LAK on r2SCAN geometries predicts that an In atom (neighbours O at 2.05, 2.09, 2.18, 2.24 and 2.25 Å; nearest metal In at 3.13 Å; 2.4 Å from the defect) at an O vacancy (charge +1; the missing O was bonded to 2 In and 1 Ga; nearest metals Ga at 1.7 Å, In at 1.9 Å, In at 2.4 Å, Zn at 3.2 Å and Zn at 3.3 Å) in amorphous InGaZnO4 generated with a cooling rate of 3 K/ps (remark: a learned potential made the glass; this form is never the stable one in HSE06) has a site-projected s spin magnetisation (PAW sphere) of -0.001 electrons, an α minus β p-electron population in the atom's PAW sphere of -0.001 electrons and a local d spin magnetization in the PAW sphere of 0.001 electrons.